Crystal  Case  Functional  Remark  Formed P-Ge bond length in the final state (FS) [Å]
Cl-covered Ge(110)  reaction P(SiH3)3(g) + Cl* → P(SiH3)2* + SiH3Cl(g) (exchange with a surface group; the two bonds swap partners) at a surface Ge atom, 1.36 nm² cell  r2SCAN+rVV10  includes the strain of a crowded layer  2.38